Simulation summary

1. Bi$_3$SbS$_2$Te$_4$ (Pm, monoclinic): r2SCAN+rVV10 hole effective mass (harmonic mean over directions) 0.201 mₑ